Calculated properties

Within PBEsol ΔSCF on r²SCAN+rVV10 geometries, a surface Hf atom (bonded to 4 O and 2 F, and to F of the adsorbate; 1.5 Å below the adsorbate-free surface's top heavy atom) beside reacted NF3 (split into NO (with O from the slab, with no bond to the surface) and 3 × F (on Hf)) on fluorinated monoclinic HfO2(001), with 7.6 bridging F per nm² (coverage 0.95 per nm²) (remark: its lab check passed, but had no case like this; one of several forms of this termination; the surface is metastable, as it has a lower form; its calibration, in a metal, may not carry over; other products may be lower; less sure for a transition metal in a compound) is found to have an E<sub>B</sub>(Hf 4f7/2) (adsorbate-free surface E<sub>vac</sub> = 0, calibrated to one experimental line) of 23.10 eV.